PBE+D3(BJ) gives the (100) surface of InAl2PAs2 [Imm2] (8.2 Å film) an electron affinity of 4.12 eV.
PBE gives the (0001) surface of corundum-type In2O3 [R-3c] (4.9 Å film) an electron affinity of 4.48 eV. Experiment gives In2O3 (Ia-3) an electron affinity of 4.3 eV.
r²SCAN predicts that the (010) surface plane of CdSb [Pbca] (slab thickness = 12.2 Å) has an electron affinity of 3.88 eV.
PBE0@PBE predicts that a (110) surface slab of CsCl (~8 Å thick, outermost Cs replaced by Rb) has an electron affinity of 0.74 eV.